Calculated properties

| formula | space group | case | theory | remark | result |
|---|---|---|---|---|---|
| monoclinic GeSi5 | P2/c | neutral Si vacancy (V_{Si}) (site 2 of 3), 48-atom simulation cell | HSE06 | - | calculated largest gap near EF 0.246 eV; calculated gap between the highest occupied and lowest unoccupied levels 0.246 eV |
| tetragonal HfCrAl6 | P4/mmm | neutral Cr vacancy (V_{Cr}), 32-atom simulation cell | HSE06 | - | N(E) within ~0.4 eV of EF 0.255 states/eV per atom; DOS spin polarization near EF -21.60 %; total magnetic moment per cell 6.264 Bohr magnetons; maximum atom-resolved spin moment 3.234 Bohr magnetons |
| trigonal PtPbAsO6 | P312 | neutral Pb self-interstitial (Pb_{i}), 27-atom supercell, referenced to the pure elements | PBEsol | - | defect formation enthalpy ΔHf 0.69 eV |
| La2NiCdSb4 | P-4m2 | neutral Ni-on-Cd antisite, 32-atom cell | r2SCAN | - | mean radial displacement of the defect's first coordination shell (positive outward) -0.113 Å; largest displacement magnitude among host-lattice atoms 0.284 Å |
| orthorhombic Ru4Ni | Immm | - | SevenNet-0 (machine-learned potential) | - | mean atomic volume 13.3 Å³/atom |
| monoclinic Ba2Cu2HfS5 | C2/m | (010) face, film 5.8 angstroms in thickness | r2SCAN | - | workfunction 3.97 eV |
| rhombohedral strontium hafnate | R-3c | neutral Sr vacancy (V_{Sr}), 30-atom supercell, referenced to the pure elements | SevenNet-0 (machine-learned potential) | doubtful: the cell's symmetry or starting geometry may have kept it from a lower structure | defect formation enthalpy ΔHf 8.38 eV |
| Fe8Co2Ni5Pt | C2/m | far pair | r2SCAN | doubtful: the cell, or its vacuum, may be too small for this result | pair interaction energy E_int (negative values indicate attraction) -0.013 eV |
| SO3 | P21/c | Se substituting for O (site 2 of 3), 1 in 24 | vdW-DF-cx | doubtful: it includes the strain energy of another functional's geometry | substitution energy E_sub 3.08 eV |
| VOF3 | Cmc21 | sheet, 2 layers | r2SCAN+D3(BJ) | - | cleavage energy 0.30 J m-2 |
| CsYHgSe3 | Cmcm | (110) surface, 8.1 Å film | PET-OMat-S+D3(BJ) (machine-learned potential) | - | specific surface energy 0.45 J m-2 |
| monoclinic Sc6Mn3AlGa2C3 | C2/m | - | MS-PBEl | - | N(E) within ~0.4 eV of EF 0.366 states/eV per atom |
| Hf4GeC2P | P-6m2 | B substituting for C, 1 in 8 | HSE06 | - | substitution energy E_sub 0.81 eV |
| orthorhombic TaMo2Si6 | C222 | neutral Ta vacancy (V_{Ta}), 36-atom simulation cell | r2SCAN | - | mean radial displacement of the defect's first coordination shell (positive outward) -0.081 Å; largest displacement magnitude among host-lattice atoms 0.147 Å |
| cubic MgScRhZn | F-43m | - | r2SCAN | - | formation energy per atom -0.54 eV atom⁻¹ |
| trigonal CV2 | P-3m1 | - | r2SCAN+SOC | - | N(E) within ~0.4 eV of EF 0.524 states/eV per atom |